First-principles data

We ran r2SCAN on a neutral Ba-on-In antisite (next to 2 Ag and 3 In) in BaAgIn6 (P4/mmm) (32-atom cell) and found that its avg. 1NN radial relaxation around the defect (+ outward, − inward) is 0.256 Å and its maximum host-atom displacement Δr_max is 0.471 Å.

We ran PBEsol on the (010) surface of ZnSe (Pmmn) (12.3 Å film) and found that its γ_surf is 0.2 J/m². Measurements on ZnSe (F-43m) find a surface energy of 0.6 J/m² ((110) face, fracture energy, fracture experiments).

We ran HSE06+D3(BJ) on Zr4TaS10 (C2/m) (remark: doubtful: it includes the strain energy of another functional's geometry) and found that its ΔEf is -1.7 eV/atom.

We ran PBEsol on the (11-20) surface of NaAg2TlSe2 (P-3m1) (8.9 Å film) and found that its valence band maximum below the vacuum level is 4.4 eV.

When the (010) facet of strontium palladium germanide (Sr2PdGe2) (C2/m) (6.6-Å-thick slab) is calculated with r2SCAN, the work function φ is 3.3 eV.

When the Au_Cu defect in alpha-CuI2O6 (1/4 substitution) is calculated with BLYP, the total spin magnetic moment of the cell is 2 μB and the largest local spin magnetic moment μ_spin is 0.563 μB.

When V2W7 intermetallic (P-3m1) is calculated with r2SCAN, the volume is 15 Å³/atom.

We ran r2SCAN on the (100) facet of TaCo4Ga3 intermetallic (I4/mmm) (8.2-Å-thick slab) and found that its net magnetization is 0.4 μ_B/atom.

We ran LDA on LaRhNiSnAs (P4/nmm) (remark: doubtful: it includes the strain energy of another functional's geometry) and found that its ΔEf is -0.8 eV/atom.

When tantalum ruthenium carbide (Ta17RuC9) (R3m) is calculated with r2SCAN+SOC, the density of states within about 0.4 eV of the Fermi energy is 0.304 states/eV per atom.

When ordered Zr0.25Ti0.75Pd3 (P-3m1) is calculated with SevenNet-l3i5 (machine-learned potential), the shear sound speed (polycrystalline) is 2.244 km/s and the ΘD (elastic) is 301.9 K.

We ran r2SCAN+D3(BJ) on the In_Pt defect in SnPtS3Se (Cm) (1/6 substitution) and found that its a is 13.05 Å, its lattice parameter b is 3.641 Å, its length of lattice vector c is 6.328 Å, its average distance from the impurity site to the 6 nearest atoms is 2.646 Å and its relative change in volume per atom is 0.325 %.

We ran HSE06 on a L10 VIr(101) slab (8.7-Å-thick slab) and found that its work function φ is 4.6 eV.

We ran MACE-MPA-0 (machine-learned potential) on Rb2RuCl4Br2 (I4/mmm) and found that its volume is 31 Å³/atom.

We ran BEEF-vdW on Nb2WCo4Ag (Pmmm) and found that its density of states within about 0.4 eV of the Fermi energy is 0.979 states/eV per atom.

We ran HISS on La5Al2Sn intermetallic (I4/mcm) and found that its density of states within about 0.4 eV of the Fermi energy is 0.739 states/eV per atom.

We ran TPSS on a sheet of WMo2S6 and found that its electron affinity χ is 4.3 eV.

When the Sc_Nb defect in Ta2NbMo5 intermetallic (I4/mmm) (1/4 substitution) is calculated with PBEsol, the substitutional energy is 1.0 eV.

We ran r2SCAN+SOC on the P_As defect (3-fold site) in molybdenum nickel arsenide (MoNiAs) (P-62m) (1/9 substitution) (remark: doubtful: it includes the strain energy of another functional's geometry) and found that its substitutional energy is -1.1 eV.

When an ordered InSe0.5S0.5(110) slab (Pmn21) (11.4-Å-thick slab) is calculated with r2SCAN+D4, the valence band maximum below the vacuum level is 5.8 eV.

When the Al_Ge defect in K2Cu2GeS4 (P2/c) (1/4 substitution) is calculated with PBEsol, the theoretical largest energy gap near the Fermi level is 1.371 eV and the theoretical occupied-unoccupied gap is 0.000 eV. Experimentally, undoped K2Cu2GeS4 (monoclinic) has a band gap of 2.3 eV (single crystal).

When an InB3N4(11-20) slab (P3m1) (4.1-Å-thick slab) is calculated with PBEsol, the γ_surf is 0.4 J/m².

We ran PBEsol on titanium niobium nitride (Ti4NbN4) (I4/m) and found that its bulk modulus B0 is 265 GPa.

We ran HSE06 on the (001) surface of Rb (I4/mmm) (10.7 Å film) and found that its theoretical Eg is 0.0 eV. Experimentally, bulk Rb (phase not stated) has a band gap of 0 eV (a metal, no gap).